First-principles data

r²SCAN predicts that CsAl5S8 in I-4m2 has a calculated bandgap energy of 3.17 eV.
r²SCAN gives LaSnSbO6 in P312 a calculated bandgap energy of 4.00 eV.